Computed values

We ran DFT (r2SCAN) on CrMo<sub>2</sub>Ti (F-43m, no. 216) and found that its reflectance dip wavelength is 440 nm and its R<sub>min</sub> at the reflectivity dip is 57 %.
We ran DFT (r2SCAN) on P<sub>4</sub>Pd<sub>2</sub>Sr<sub>3</sub> (C2/m, no. 12) and found that its reflectance dip wavelength is 610 nm and its R<sub>min</sub> at the reflectivity dip is 34 %.
When Sr3In11 (Immm) is calculated with DFT (r2SCAN), the reflectance dip wavelength is 690 nm and the R<sub>min</sub> at the reflectivity dip is 64 %.
We ran DFT (r2SCAN) on AlC<sub>2</sub>Ta<sub>4</sub>Zn (P-6m2, no. 187) and found that its reflectance dip wavelength is 440 nm and its R<sub>min</sub> at the reflectivity dip is 42 %.
We ran DFT (r2SCAN) on CaF<sub>2</sub>SbSr (I4mm, no. 107) and found that its reflectance dip wavelength is 440 nm and its R<sub>min</sub> at the reflectivity dip is 6 %.
We ran DFT (r2SCAN) on PdSe (R3m, no. 160) and found that its reflectance dip wavelength is 550 nm and its R<sub>min</sub> at the reflectivity dip is 56 %.
When Ta2PtAl (P4mm) is calculated with DFT (r2SCAN), the reflectance dip wavelength is 700 nm and the R<sub>min</sub> at the reflectivity dip is 56 %.
We ran DFT (r2SCAN) on Ti2Zn3In3 (Pmmm) and found that its reflectance dip wavelength is 450 nm and its R<sub>min</sub> at the reflectivity dip is 41 %.
We ran DFT (r2SCAN) on Sn<sub>2</sub>SrZn<sub>2</sub> (I4/mmm, no. 139) and found that its reflectance dip wavelength is 550 nm and its R<sub>min</sub> at the reflectivity dip is 53 %.
When CFe<sub>2</sub>Ga<sub>2</sub>Sc (P4/mmm, no. 123) is calculated with DFT (r2SCAN), the reflectance dip wavelength is 410 nm and the R<sub>min</sub> at the reflectivity dip is 41 %.
When Ba2AgAl2 (C2/c) is calculated with DFT (r2SCAN), the reflectance dip wavelength is 410 nm and the R<sub>min</sub> at the reflectivity dip is 47 %.
When PdIr3Se8 (C2/m) is calculated with r2SCAN+rVV10, the reflectance dip wavelength is 460 nm and the R<sub>min</sub> at the reflectivity dip is 38 %.